Calculated properties

Calculations on the reaction CCCH2CC(O)O* → CCH2CC(O)O* + C* on Ir(100) with optB88-vdW//rev-vdW-DF2 (remark: the same calculation in rev-vdW-DF2 missed its lab check) yield an activation barrier from the adsorbed reactant of 0.88 eV.